compound & symmetry & case & functional & remark & result \\
\hline
BeCd$_{3}$Se$_{2}$Te$_{2}$ & Pmm2 & at the lattice parameters of BeHg$_{3}$Se$_{2}$Te$_{2}$ & AM05 & - & median energy of the optical transitions 4.482 eV \\
Na$_{2}$CdSiSe$_{4}$ & I-42m & - & r2SCAN & - & median energy of the optical transitions 6.133 eV \\
BaPbCu2Se2F2 & P4mm & - & MS-PBEl & - & median energy of the optical transitions 4.412 eV \\
NaGaTe2 & #115 & +1% biaxial strain in (001), no Poisson relaxation & PBEsol & - & median energy of the optical transitions 3.941 eV; energy relative to the unstrained cell 1.066 meV/atom; mean in-plane stress, positive in tension 0.613 GPa \\
Nb$_{2}$S$_{5}$ & Pnma & - & Hartree-Fock & - & median energy of the optical transitions 10.55 eV \\
CuCd$_{2}$InS$_{4}$ & Cm & - & r2SCAN & - & median energy of the optical transitions 4.978 eV \\
Na4AlGaF10 & C2/m & +3.6% shear strain between [100] and [010] & r2SCAN & - & median energy of the optical transitions 16.44 eV; energy relative to the unstrained cell 0.910 meV/atom; shear stress 0.633 GPa \\
Al4B2N2As3P & P1 & - & r2SCAN & - & median energy of the optical transitions 5.380 eV \\
NaCdF3 & Pm-3m & - & PBEsol & - & median energy of the optical transitions 10.48 eV; Poisson's ratio (Hill average) 0.367; longitudinal speed of sound in a polycrystal 4.809 km/s; transverse speed of sound in a polycrystal 2.201 km/s; elastic Debye temperature 289.1 K \\
Li$_{5}$AgO$_{4}$ & C2/m & - & HSE06+BSE & - & median energy of the optical transitions 6.224 eV \\
Rb$_{2}$PbCd$_{2}$Se$_{4}$ & C2/m & at 2 GPa & TASK & - & median energy of the optical transitions 5.927 eV \\
SO$_{3}$ & P-42$_{1}$c & - & r2SCAN & - & median energy of the optical transitions 11.55 eV \\
gamma-Si$_{3}$N$_{4}$ & Fd-3m & (111)-plane biaxial strain: +3%, cell clamped out of plane & r2SCAN & - & median energy of the optical transitions 10.39 eV; energy relative to the unstrained cell 37.20 meV/atom; mean in-plane stress, positive in tension 22.98 GPa \\
GeTiO$_{3}$ & P4mm & at the lattice parameters of GeZrO$_{3}$ & r2SCAN & - & median energy of the optical transitions 6.278 eV \\
AgGaSO & C2 & - & TASK & doubtful: a label or description may not fit the structure that was computed & median energy of the optical transitions 7.649 eV \\
BaNiCl$_{6}$ & R-3m & at 2 GPa & r2SCAN & - & median energy of the optical transitions 1.599 eV \\